Computed values

According to r2SCAN+rVV10, a free-standing (101) film of 8 cation layers cut from monoclinic (P21/c) HfO2 (with 3 H2O taken up on each face per 41 Å² cell) (remark: not checked against measurements) has a tensile (+) or compressive (−) surface stress along the cell's 5.18 Å axis of 0.81 N/m, a surface stress τ transverse to the 5.18 Å unit-cell edge (τ > 0 tensile) of -1.11 N/m and an absolute shear surface stress along the 5.18 Å lattice vector of 0.02 N/m.